With r²SCAN, we obtain for an O atom (bonded to 2 Ga and 1 Zn; 3.02 Å from the defect) at an O vacancy holding one H (charge -1; as H on metal; the missing O was bonded to 3 Ga; nearest metals Ga at 1.7 Å, Ga at 1.8 Å, Ga at 2.2 Å, Zn at 2.9 Å and Ga at 3.1 Å) in amorphous gallium-zinc oxide (2:1 Ga:Zn) (remark: not checked against measurements; a learned potential made the glass; metals trap two of the electrons; without the cell's charged background, about 0.2 eV higher per unit of positive charge; with the core hole its sign may differ) an O 1s binding energy shift without final-state effects, relative to the O average in the defect-free film of -0.01 eV and a defect-induced initial-state shift in the O 1s binding energy of the same atom of -0.06 eV.
With GGA-PBEsol, we obtain for B1-phase GaN with Be occupying 4.17% and Si occupying 4.17% of cation sites (stress-free, one quasi-random Ga44Be2Si2N48 cell) (remark: the same calculation in r2SCAN+rVV10 missed its lab check) an E − Ewz of 857.0 meV per formula unit.
With r2SCAN+rVV10, we obtain for the reaction O-Al(NMe2)2* + H2O → O-Al(NMe2)(OH)* + HNMe2 (co-reactant's ligand exchange; following O-H* + Al(NMe2)3 → O-Al(NMe2)2* + HNMe2; the grafted Al is bonded to one O and one OH of the surface) on hydroxylated α-Al2O3(0001), with 15.3 bridging OH per nm² (1.37 nm² cell) an E_HOMO (slab, vs. vacuum, before reaction) of -4.50 eV, a slab LUMO energy relative to vacuum before the reaction step of -0.79 eV, a vacuum-referenced highest occupied level of the reacted slab once any volatile product has desorbed of -4.72 eV and an E_LUMO − E_vac of the slab after reaction, with any gaseous byproduct removed of -0.78 eV.
Calculations on Hf_Si near the o-phase Hf₀.₅Zr₀.₅O₂(100)/amorphous SiO₂ heterointerface (2.1 Å into the amorphous SiO2 from interface 2, at a site bonded to 4 O) with HSE06 (remark: one site in one model; a metastable level; includes a wider rearrangement of the stack; involves a charge at which the stack's own anions bond to each other; not converged with the cell's size; its depth differs with its charge; this method missed its lab check) yield a defect charge transition energy (+4/+3) above the valence band edge of orthorhombic Hf₀.₅Zr₀.₅O₂ of 1.67 eV, a (+4/+3) thermodynamic charge transition level referenced to the conduction-band minimum of orthorhombic Hf₀.₅Zr₀.₅O₂, positive downward of 3.89 eV, a defect level (+4/+3) above EV of a-SiO₂ of 2.18 eV, an energy from the +4/+3 transition level up to the amorphous SiO₂ CBM of 5.29 eV, a defect charge transition energy (+3/+2) above the valence band edge of orthorhombic Hf₀.₅Zr₀.₅O₂ of 1.26 eV and a (+3/+2) thermodynamic charge transition level referenced to the conduction-band minimum of orthorhombic Hf₀.₅Zr₀.₅O₂, positive downward of 4.31 eV.
With HSE06 + one-dimensional multiphonon theory, we obtain for a Cd monovacancy in zinc-blende cadmium(II) telluride (net spin 1 μB at charge -1 and 0 μB at charge -2) (remark: one charge is never the lowest (negative U); from an extrapolated curve; such values missed their lab check badly, and real capture can be far faster) a σp (direct multiphonon, 150 K, q = -2) of 9.2e-15 cm².
With HSE06, we obtain for interstitial Ni in monoclinic hafnium(IV) oxide (space group P2₁/c, #14) (in its lowest form at each charge) (remark: not checked against measurements) a lowest eigenvalue of the elastic dipole tensor in charge state 0 (positive for lattice expansion) of 3.2 eV, a median of the three elastic dipole tensor eigenvalues for the defect with charge 0 (positive when the crystal tends to expand) of 4.9 eV and a P1 in the 0 charge state (elastic dipole principal values ordered P1 ≥ P2 ≥ P3, positive for dilatation of the crystal) of 13.2 eV.
Calculations on the reaction Si-H* + Cu(hfac)2 → Si-Cu(hfac)* + Hhfac (ligand exchange on a hydrogen-ended surface) on H-saturated Si(100)-(2×1) dimer surface, one H per dimer atom (1.18 nm² cell) with HSE06-D3(BJ)//r2SCAN+rVV10 (remark: not checked against measurements) yield an energy of adsorption before reaction, with negative values for bound states of -0.80 eV, a reaction energy from separated reactants to separated products of 0.45 eV, an overall reaction energy at the best site found, separated reactants to separated products of 0.21 eV, an energy change from separated reactants to products still adsorbed on the surface of -0.14 eV and an energy cost of desorbing the gaseous product from the surface of 0.60 eV.
Calculations on an N-decorated As vacancy near the Al₂O₃ interface on the Ga-terminated GaAs(001) surface (1.7 Å into the GaAs from interface 1, the upper cation-terminated (001) face of GaAs against Al2O3) with r²SCAN (remark: one site in one model; the defect moves or rebonds away from this site; includes a wider rearrangement of the stack; not checked against measurements) yield a binding energy of N relative to a free N atom (positive if bound), charge state 0 before and after binding of 5.84 eV.
With r²SCAN, we obtain for a free-standing [111] NW (diameter 0.61 nm) of HfN (hafnium(III) nitride) (space group Fm3̄m, #225) (20 atoms per repeat, as Hf10N10) (remark: this method missed its lab check on elements' work functions; partly reconstructed from the ideal cut; magnetic here, unlike the bulk, perhaps spuriously; counted from a Fermi level inside its gap) a WF of 3.05 eV.
Calculations on the Si₂H₆* → 2 SiH₃* step on the Si-terminated CoSi₂(111) surface at a precoverage of 6.3 CH₂CHCH₂ per nm² (1.12 nm² cell) with RPBE//rev-vdW-DF2 (remark: not checked against measurements; the surface itself rearranges; the layer rearranges into a higher form than its reference, and a lower one may exist; the search may have missed a lower arrangement of the layer) yield an energy change of the surface reaction, each species adsorbed on its own of 1.56 eV.
With harmonic transition-state theory on RPBE//rev-vdW-DF2, we obtain for N₂O(a) → NO(a) + N(a) on Ru(0001) precovered with 1.3 hexafluoroacetylacetonato ligands/nm² (1.59 nm² cell, hfac: hexafluoroacetylacetonate) a log10 of the forward rate constant in s⁻¹ at 200 °C of 12.1, a log10 of the forward rate constant in s⁻¹ at 300 °C of 12.2, a log10 of the forward rate constant in s⁻¹ at 400 °C of 12.3, a 300 °C reverse rate constant per site at unit coverages, log10(k/s⁻¹) of -8.5 and a log10(sr) at 300 °C, with sr the reactive sticking coefficient without blocking by the layer of -3.4.
With HSE06 ΔSCF on r2SCAN+rVV10 geometries, we obtain for a C atom (bonded to H, O and 2 C; one of 4 alike) of intact adsorbed Ti(OiPr)4 on MgO(100) (clean surface) (coverage 0.57 per nm²) (remark: its lab check passed, but had no case like this) a C 1s binding energy (referenced to the vacuum level of the adsorbate-free surface, calibrated to one measured line) of 290.83 eV.